Calculated properties

Task: estimate the r²SCAN+D3(BJ) result for VPt3Se4Te4 (P3m1, #156) (alternating spin-up and spin-down (0001) planes).
Answer: volume 22.9 Å³/atom

Q: What does r²SCAN+D3(BJ) give for ZrSn2Se6 (P-31c)?
A: The density is 5.591 g/cm³, the mean distance to the nearest neighbour is 2.710 Å, the lattice constant a is 6.633 Å, the lattice constant c is 12.51 Å and the mean distance from the Se site to its 3 nearest neighbours is 2.714 Å.